formula & space group & system & functional & remark & result \\
\hline
CaMgGa₂Al(100) slab & #119 & 6.4 Å film & r2SCAN+rVV10 & - & electronic density of states near the Fermi level (within about 0.2 eV) 0.651 states/eV per atom \\
LaRhPdSi₂(100) slab & #119 & 4.1 Å film & DFT-PBEsol & - & electronic density of states near the Fermi level (within about 0.2 eV) 0.858 states/eV per atom \\
Mg2Sc2Ag3 & R-3m & (0001) surface, 14.2 Å film & vdW-DF & - & electronic density of states near the Fermi level (within about 0.2 eV) 0.705 states/eV per atom \\
Fe₂Pd₇(010) slab & #69 & 11.3 Å film & DFT-PBEsol & - & electronic density of states near the Fermi level (within about 0.2 eV) 0.907 states/eV per atom; spin polarization P close to the Fermi level -44.28 %; max. atomic spin moment ms 3.260 Bohr magnetons \\
WMnNi₂(100) slab & #139 & 7.1 Å film & DFT-PBEsol & - & electronic density of states near the Fermi level (within about 0.2 eV) 0.862 states/eV per atom; spin polarization P close to the Fermi level -18.16 %; max. atomic spin moment ms 3.719 Bohr magnetons \\
Sc5Ag4Zn & P4/mmm & - & DFT-r2SCAN & - & electronic density of states near the Fermi level (within about 0.2 eV) 0.711 states/eV per atom \\
U₂Ni₂In(100) slab & #127 & 7.4 Å film & DFT (LDA) & - & electronic density of states near the Fermi level (within about 0.2 eV) 2.392 states/eV per atom; spin polarization P close to the Fermi level 37.54 %; max. atomic spin moment ms 2.049 Bohr magnetons \\
Sc₆RhAs₂(101̄0) slab & #189 & 6.3 Å film & DFT-PBEsol & - & electronic density of states near the Fermi level (within about 0.2 eV) 1.139 states/eV per atom \\
RuNi₂Cu₂Al₅(110) slab & #123 & 6.3 Å film & DFT-r2SCAN & - & electronic density of states near the Fermi level (within about 0.2 eV) 0.475 states/eV per atom \\
YCoGe₂ & #63 & - & DFT (LDA) & - & electronic density of states near the Fermi level (within about 0.2 eV) 0.494 states/eV per atom \\
CaCuSn(100) slab & #129 & 8.9 Å film & r2SCAN+D3(BJ)-ATM & - & electronic density of states near the Fermi level (within about 0.2 eV) 0.632 states/eV per atom \\
NiNb₂S₄Se₂ & #12 & - & rVV10 & - & electronic density of states near the Fermi level (within about 0.2 eV) 0.206 states/eV per atom; GH 21.37 GPa; E_VRH 55.07 GPa; polycrystalline Poisson's ratio ν (Hill average) 0.289 \\
TaMoSi(010) slab & #46 & 9.0 Å film & r2SCAN+SOC & - & electronic density of states near the Fermi level (within about 0.2 eV) 0.874 states/eV per atom \\
Gd2BiO2 & I4/mmm & - & DFT-r2SCAN & - & electronic density of states near the Fermi level (within about 0.2 eV) 0.127 states/eV per atom; spin polarization P close to the Fermi level -2.58 %; max. atomic spin moment ms 6.915 Bohr magnetons \\
YAlSi₂(101̄1) slab & #164 & 13.5 Å film & DFT-r2SCAN & doubtful & electronic density of states near the Fermi level (within about 0.2 eV) 0.416 states/eV per atom \\
Sc₂TiZn₃(110) slab & #123 & 13.7 Å film & DFT-PBEsol & - & electronic density of states near the Fermi level (within about 0.2 eV) 1.126 states/eV per atom \\